First-principles data

r2SCAN run on Ta at the Cu Σ11 (113) symmetric tilt GB with [1-10] tilt axis (fcc), one solute atom per 0.85 nm² (remark: this method missed its lab check) finished: E_seg at the most favorable segregation site, relative to a substitutional site in bulk Cu (negative if bound) = -0.29 eV